* Hf3Ir12Sc (space group P4/mmm), neutral iridium-site vacancy (VIr) (site 1 of 5), 32-atom cell: PBEsol density of states within about 0.4 eV of the Fermi level 0.827 states/eV per atom